Calculated properties

Crystal  Symmetry  Case  Theory  Remark  Result
LiBi  P4/mmm  (110) surface, 11.8 Å film  r2SCAN+SOC  -  work function 3.85 eV
Y3Sc3In2N8  P2/m, no. 10  C replacing N (C_N) (next to 1 In, 2 Sc and 3 Y), 1 of 16 replaced  DFT-PBEsol  -  calculated widest gap near the Fermi level 0.357 eV; calculated gap between filled and empty levels 0.000 eV
CoCrS2Br2  P21/m, no. 11  free-standing 2D crystal, 2 ML  vdW-DF  -  largest spin moment on one atom 2.845 μB
Ti4Co7Ge6  Im-3m, no. 229  W replacing Ge (W_Ge), 1 of 12 replaced  r2SCAN+rVV10  -  density of states within about 0.4 eV of the Fermi level 0.565 states/eV per atom
BaH5O3Br  P4/nmm, no. 129  Te replacing Br (Te_Br), 1 of 4 replaced  rVV10  -  net spin moment of the cell 1 μB; largest spin moment on one atom 0.683 μB
KCO2H(010) surface  Cmcm, no. 63  t_film = 10.2 Å  r2SCAN+D3(BJ)  -  ionization potential 6.55 eV
AgHgSCl  Pmma  -  AM05  -  formation energy -0.30 eV per atom
Ca3YZr2N6(010) surface  C2/m, no. 12  t_film = 10.0 Å  HISS  -  calculated band gap 0.00 eV
SrNiSi2(11-20) surface  R3m, no. 160  t_film = 9.7 Å  DFT-HSE06  -  calculated band gap 0.00 eV
SrPtIn  -  thin film exposing the (001) face, approximately 14 Å thick, indexed in the ordered unit cell, with Ni on the outermost Pt sites  DFT-PBEsol  -  mean distance to the nearest neighbour 2.732 Å; height between the outermost atoms 12.57 Å; distance from a replaced site to the nearest atom of the rest of the film 2.446 Å
Ba3Ta2O7  I4/mmm  Y substituting for Ta, 1 in 4  SOGGA  doubtful: it includes the strain energy of another functional's geometry  substitution energy -2.23 eV
Sc6WSb2  P-62m  (10-10) surface, 19.6 Å film  MACE-MPA-0 (machine-learned potential)  -  surface energy 0.94 J/m²
Ta2Nb4CN5  C2/m  -  PET-OMAD-S (machine-learned potential)  -  shear modulus (Hill average) 174.6 GPa; Young's modulus (Hill average) 439.4 GPa; Poisson's ratio (Hill average) 0.258; longitudinal speed of sound in a polycrystal 7.061 km/s; transverse speed of sound in a polycrystal 4.032 km/s; elastic Debye temperature 609.1 K
β-HgS  F-43m  P substituting for S, 1 in 16  DFT-PBEsol  -  substitution energy 1.19 eV
TiCuAl2(11-20) surface  R-3m, no. 166  t_film = 7.1 Å  DFT-r2SCAN  -  work function 3.96 eV
Ca2NH(11-20) surface  R-3m, no. 166  t_film = 7.1 Å  GW (G0W0 from r2SCAN)  -  calculated smallest direct gap 2.483 eV